We ran PBEsol on CrWN2 (chromium tungsten nitride) in Cm and found that its average W-site bond length (5 nearest neighbors) is 2.078 Å.